Computed values

Within PBEsol, Na2CaOF2 (P4/mmm) (remark: without LO-TO splitting) is found to have a maximum zone-center phonon frequency (no LO-TO splitting) of 399 1/cm.
Within SevenNet-l3i5 (machine-learned potential), cubic lead titanate (optimized from Pm-3m input geometry) is found to have an energy per atom referenced to the P4mm structure of 42.33 meV atom⁻¹.
Within optB88-vdW, HfZrSSe3 (P3m1) is found to have a V/N of 24.8 Å^3/atom.
ZnCd3Se4 (P-43m) was studied in PBEsol, where its K0 equals 55 GPa.
HfGeO4 (Pnc2) was studied in LDA (remark: doubtful: it relaxed to a cell whose proportions differ from the given one's by over 8%), where its conduction-band effective mass equals 0.91 m_e.
Within MACE-MPA-0 (machine-learned potential), SnPb3S4 (Pm-3m) (with the lattice vectors of SnPb3Se4) is found to have a softest optical mode frequency at q = 0 (negative if unstable) of -138.1 1/cm.
RuCo2Pt3Ni2 (P4mm) was studied in PBEsol, where its formation energy from the elements equals -0.02 eV per atom.
Hf2ZrSe6 (P-31m) was studied in HSE06, where its theoretical bandgap energy equals 0.84 eV.
Ta3Hf2C5 (I4/mmm) was studied in optB88-vdW, where its density of states within about 0.2 eV of the Fermi energy equals 0.277 states/eV per atom.
Within PET-OMat-S (machine-learned potential), cubic double perovskite La2CoFeO6 is found to have a softest optical mode frequency at q = 0 (negative if unstable) of -198.9 1/cm.
HfNb4N5 (I4/mmm) (-0.75% strain applied along the [001] axis) was studied in PBE, where its V/N equals 11.0 Å^3/atom.
TiTaAl6 (C2/m) was studied in PBEsol, where its V/N equals 15.6 Å^3/atom.
Sb2Ga2PAs3 (R3m) was studied in LDA, where its formation energy from the elements equals 0.06 eV per atom.
TiB (Pnma) (-0.8% biaxial strain in the (001) plane) was studied in optB88-vdW, where its density of states within about 0.2 eV of the Fermi energy equals 0.498 states/eV per atom.
Sc4AsN3 (Cm) was studied in PET-MAD-S 1.6 (machine-learned potential) (remark: without LO-TO splitting), where its maximum zone-center phonon frequency (no LO-TO splitting) equals 591 1/cm.
Cd4SnSiO8 (P2/m) was studied in MACE-MPA-0 (machine-learned potential), where its V/N equals 12.3 Å^3/atom.